V_O complex with 2 N replacing 2 neighboring O, near the a-SiO2/a-InGaZnO4 interface, at a depth of 0.3 Å in amorphous SiO2 from interface 1 by hybrid DFT (HSE06) (remark: one site in one model) → net spin moment (charge state -2) 0.00 μB
N on O's site with added H near the interface of amorphous Al2O3 on amorphous InGa3Zn2O8, 2.5 Å into the amorphous InGa3Zn2O8 from interface 1 by hybrid DFT (HSE06) (remark: one site in one model; the passivant doesn't stay bonded at the defect) → net spin moment (charge state +1) 1 μB, largest Hirshfeld spin of one atom, on N (charge state +1) 0.79 μB
W_Si in the vicinity of the SiO2/Si3N4 heterointerface, distance to interface 2 = 1.2 Å, in a-SiO2, nearest neighbors 1 × N, 3 × O by hybrid DFT (HSE06) (remark: one site in one model) → net spin moment (charge state -1) 1 μB, length of the W atom's shortest bond, to O (charge state -1) 1.716 Å, intrinsic atomic orbital (IAO) charge of the W atom (charge state -1) 1.50 e, largest Hirshfeld spin of one atom, on W (charge state -1) 0.80 μB
Pt_Si + H near the SiO2/Si(001) interface, z = 3.6 Å into Si, with z = 0 at interface 1 by hybrid DFT (HSE06) (remark: one site in one model) → net spin moment (charge state -1) 0.00 μB
a Si vacancy near the interface of nitrided SiO2 on Si0.75Ge0.25(110) strained to Si, 2.7 Å into the Si0.75Ge0.25 from interface 1, at a site bonded to 2 Ge + 2 Si by hybrid DFT (HSE06) (remark: one site in one model; the defect moves or rebonds away from this site; its rebonding leaves an atom further out short of a bond) → net spin moment (charge state 0) 0.00 μB, shortest distance across the vacancy, Si-Ge (charge state 0) 2.40 Å
interstitial H atom in the vicinity of the a-La2O3/a-SiO2 interface, site in a-La2O3 at 4.0 Å from interface no. 1, bound to 1 O in the +2 state and to 2 La in the -1 state by hybrid DFT (HSE06) (remark: one site in one model; its depth differs with its charge) → net spin moment (charge state +2) 1 μB, length of the H atom's shortest bond, to O (charge state +2) 0.965 Å, intrinsic atomic orbital (IAO) charge of the H atom (charge state +2) 0.38 e, largest Hirshfeld spin of one atom, on O (charge state +2) 0.47 μB
interstitial O atom in the vicinity of the a-HfO2/a-InGa3Zn2O8 interface, 5.9 Å into the amorphous InGa3Zn2O8 from interface 1, bonded to 1 Ga + 1 O + 1 Zn at charge 0, bonded to 3 Ga at charge -2 by hybrid DFT (HSE06) (remark: one site in one model; its depth differs with its charge) → net spin moment (charge state -2) 0.00 μB, length of the O atom's shortest bond, to Ga (charge state -2) 1.835 Å, intrinsic atomic orbital (IAO) charge of the O atom (charge state -2) -0.80 e
interstitial H near the interface of Al2O3 on 4H-SiC(0001), 4.6 Å into the amorphous Al2O3 from interface 2, the C face, (000-1), of 4H-SiC against Al2O3, bonded to 1 O at charge +1, bonded to 1 O at charge -1 by hybrid DFT (HSE06) (remark: one site in one model) → net spin moment (charge state +1) 0.00 μB, length of the H atom's shortest bond, to O (charge state +1) 0.964 Å, intrinsic atomic orbital (IAO) charge of the H atom (charge state +1) 0.38 e
an O vacancy with added N near the interface of orthorhombic HfO2(100) on amorphous SiO2, 0.3 Å into the orthorhombic HfO2 from interface 1 by hybrid DFT (HSE06) (remark: one site in one model; the defect moves or rebonds away from this site) → net spin moment (charge state +3) 2 μB, length of the N atom's shortest bond, to O (charge state +3) 1.215 Å, intrinsic atomic orbital (IAO) charge of the N atom (charge state +3) -0.10 e, largest Hirshfeld spin of one atom, on N (charge state +3) 1.07 μB
O vacancy with added F near the interface of Al-doped HfO2/SiO2 on Si(001), 0.5 Å into the amorphous SiO2 from interface 2, the first interface of SiO2 with HfO2 by hybrid DFT (HSE06) (remark: one site in one model) → net spin moment (charge state +1) 0.00 μB, length of the F atom's shortest bond, to Si (charge state +1) 1.581 Å, intrinsic atomic orbital (IAO) charge of the F atom (charge state +1) -0.54 e
interstitial O atom in the vicinity of the a-HfO2/a-Al2O3 interface, 0.9 Å into the amorphous HfO2 from interface 1, bonded to 1 Hf + 1 O at charge +2, bonded to 2 Al + 1 Hf at charge -2 by hybrid DFT (HSE06) (remark: one site in one model; its depth differs with its charge) → net spin moment (charge state -1) 1 μB, length of the O atom's shortest bond, to Al (charge state -1) 1.818 Å, intrinsic atomic orbital (IAO) charge of the O atom (charge state -1) -0.72 e, largest Hirshfeld spin of one atom, on O (charge state -1) 0.54 μB
adjacent substitutional hafnium (on the molybdenum site) and oxygen (on the sulfur site) in free-standing monolayer 2H-MoS2 by hybrid DFT (HSE06) (remark: may be a broken-symmetry spin state; such sites, shapes and spins missed their lab check) → net spin moment (charge 0) 0.0 μB
a Si vacancy near the interface of SiO2 on 4H-SiC(1-100), 1.9 Å into the 4H-SiC from interface 1, at a site bonded to 4 C by hybrid DFT (HSE06) (remark: one site in one model; the defect moves or rebonds away from this site; its rebonding leaves an atom further out short of a bond) → net spin moment (charge state +2) 0.00 μB, shortest distance across the vacancy, C-C (charge state +2) 1.49 Å
a Si vacancy with added H near the interface of pseudomorphic Si0.5Ge0.5 on Si(001), 3.4 Å into the Si from interface 1 by hybrid DFT (HSE06) (remark: one site in one model) → net spin moment (charge state -2) 1 μB, length of the H atom's shortest bond, to Si (charge state -2) 1.491 Å, intrinsic atomic orbital (IAO) charge of the H atom (charge state -2) -0.06 e, largest Hirshfeld spin of one atom, on Si (charge state -2) 0.21 μB
interstitial H close to the a-SiO2/(010)-oriented β-Ga2O3 interface, site in a-SiO2 at 0.6 Å from interface no. 2, bound to 1 O in the +1 state and to 1 Ga in the -1 state by hybrid DFT (HSE06) (remark: one site in one model) → net spin moment (charge state 0) 1 μB, length of the H atom's shortest bond, to Ga (charge state 0) 1.538 Å, intrinsic atomic orbital (IAO) charge of the H atom (charge state 0) -0.13 e, largest Hirshfeld spin of one atom, on O (charge state 0) 0.53 μB
O vacancy near the HfO2-on-Si(001) interface after F addition to the defect, depth 1.1 Å into a-HfO2 above interface 1, the upper Si(001) face by hybrid DFT (HSE06) (remark: one site in one model) → net spin moment (charge state -1) 0.00 μB, length of the F atom's shortest bond, to Hf (charge state -1) 2.089 Å, intrinsic atomic orbital (IAO) charge of the F atom (charge state -1) -0.50 e
interstitial O atom in the vicinity of the a-HfO2/a-In2O3 interface, 6.8 Å from interface 1 in a-In2O3, coordinated by 1 In and 2 O in the +2 charge state and by 4 In in the -2 charge state by hybrid DFT (HSE06) (remark: one site in one model; the defect moves or rebonds away from this site; its depth differs with its charge) → net spin moment (charge state -1) 1 μB, length of the O atom's shortest bond, to In (charge state -1) 2.019 Å, intrinsic atomic orbital (IAO) charge of the O atom (charge state -1) -0.83 e, largest Hirshfeld spin of one atom, on O (charge state -1) 0.50 μB
V_O defect in the interface region of a-Y2O3 on a-SiO2, a-SiO2 side, 3.0 Å from interface 1, site with 2 Si nearest neighbors by hybrid DFT (HSE06) (remark: one site in one model) → net spin moment (charge state +2) 0.00 μB, shortest distance across the vacancy, Si-Si (charge state +2) 4.90 Å
N-vacancy–2H complex near the interface of a Si3N4 overlayer on Si(001), at a depth of 0.3 Å in amorphous Si3N4 from interface 1 by hybrid DFT (HSE06) (remark: one site in one model; the passivant doesn't stay bonded at the defect) → net spin moment (charge state 0) 1 μB, largest Hirshfeld spin of one atom, on Si (charge state 0) 0.38 μB
single Se atom on freestanding graphene with a pore formed by removing one C₆ ring and replacing the 6 edge atoms with O, at the transition state for permeation by HSE06-D3(BJ) on r²SCAN+rVV10 geometries → net spin moment 2 μB
an O vacancy near the interface of amorphous ZrO2 on amorphous SiO2, 3.0 Å into the amorphous ZrO2 from interface 2, at a site bonded to 4 Zr by hybrid DFT (HSE06) (remark: one site in one model) → net spin moment (charge state 0) 0.00 μB, shortest distance across the vacancy, Zr-Zr (charge state 0) 3.15 Å
atomic hydrogen (one atom) on freestanding 1L 1H-MoS2 with one vacancy in the top S sublayer, resting site of an atom coming from above by HSE06-D3(BJ) on r²SCAN+rVV10 geometries → net spin moment 1 μB, calculated gap between the filled and empty levels at Γ (in a periodic sheet of 80 atoms) 0.99 eV
W on Ga's site with added H near the interface of amorphous Al2O3 on β-Ga2O3(-201), at a depth of 7.0 Å inside the β-Ga2O3, measured from interface 1 by hybrid DFT (HSE06) (remark: one site in one model; the passivant doesn't stay bonded at the defect; its depth differs with its charge) → net spin moment (charge state +2) 2 μB, largest Hirshfeld spin of one atom, on W (charge state +2) 1.57 μB
vacant Si site near the boundary between Si4O5N2 and a Si(001) substrate, site with 4 bonded Si neighbours, 7.7 Å into Si from interface 1 by hybrid DFT (HSE06) (remark: one site in one model) → net spin moment (charge state -2) 0.00 μB, shortest distance across the vacancy, Si-Si (charge state -2) 2.61 Å
interstitial O near the interface of amorphous HfO2 on amorphous InGaZnO4, 0.7 Å into the amorphous InGaZnO4 from interface 1, bonded to 1 In + 1 O at charge +1, bonded to 1 Ga + 1 In + 1 Zn at charge -2 by hybrid DFT (HSE06) (remark: one site in one model; the defect moves or rebonds away from this site; its depth differs with its charge) → net spin moment (charge state -2) 0.00 μB, length of the O atom's shortest bond, to Ga (charge state -2) 1.830 Å, intrinsic atomic orbital (IAO) charge of the O atom (charge state -2) -0.98 e
an O vacancy near the interface of amorphous La2O3 on amorphous HfO2, 2.3 Å into the amorphous La2O3 from interface 1, at a site bonded to 4 La by hybrid DFT (HSE06) (remark: one site in one model) → net spin moment (charge state -2) 0.00 μB, shortest distance across the vacancy, La-La (charge state -2) 3.61 Å, largest Hirshfeld spin of one atom, on La (charge state -2) 0.10 μB
Ni_ad on free-standing ML β-Sb by hybrid DFT (HSE06) (remark: such sites, shapes and spins missed their lab check) → net spin moment (charge +1) 1 μB, distance from the Ni atom to its nearest neighbour, Sb (charge +1) 2.56 Å, Bader charge of the Ni atom (charge +1) -0.11 e, net spin moment (charge 0) 0.0 μB, distance from the Ni atom to its nearest neighbour, Sb (charge 0) 2.58 Å, Bader charge of the Ni atom (charge 0) -0.26 e
As dangling bond with one As, one Ga and one In back-bond, its As atom replaced by S, near the interface of Al2O3 on As-terminated In0.5Ga0.5As(001), In0.5Ga0.5As side of interface 2 with Al2O3 (lower In0.5Ga0.5As(001) face, As-terminated), distance 1.3 Å by hybrid DFT (HSE06) (remark: one site in one model) → net spin moment (charge state -2) 0.00 μB, length of the S atom's shortest bond, to Ga (charge state -2) 2.255 Å, intrinsic atomic orbital (IAO) charge of the S atom (charge state -2) -0.42 e
nitrogen-vacancy–fluorine complex near the interface of Si3N4-capped polar GaN, interface 1, GaN (0001) (Ga face)/amorphous Si3N4, d = 1.2 Å into the Si3N4 by hybrid DFT (HSE06) (remark: one site in one model) → net spin moment (charge state +1) 1 μB, length of the F atom's shortest bond, to Si (charge state +1) 1.668 Å, intrinsic atomic orbital (IAO) charge of the F atom (charge state +1) -0.47 e, largest Hirshfeld spin of one atom, on Si (charge state +1) 0.47 μB
single B atom interacting with a perfect free-standing monolayer of 1H-WS2, as landed by r²SCAN+rVV10 (remark: bonds of the sheet break open) → net spin moment 1 μB
vacant Si site near the boundary between Al2O3 and a Si(001) substrate, Si side of interface 1 (upper Si(001) face adjoining Al2O3), depth 8.6 Å, site with 4 Si neighbors by hybrid DFT (HSE06) (remark: one site in one model; the defect moves or rebonds away from this site) → net spin moment (charge state -1) 1 μB, shortest distance across the vacancy, Si-Si (charge state -1) 2.42 Å, largest Hirshfeld spin of one atom, on Si (charge state -1) 0.45 μB
N_O point defect close to the interface of amorphous Al2O3 on amorphous In3GaZn2O8, z = 0.1 Å into a-In3GaZn2O8 (z = 0 at interface 1), bonding neighbors: 1 Al, 1 Ga, 1 In by hybrid DFT (HSE06) (remark: one site in one model) → net spin moment (charge state -1) 0.00 μB, length of the N atom's shortest bond, to Ga (charge state -1) 1.866 Å, intrinsic atomic orbital (IAO) charge of the N atom (charge state -1) -0.97 e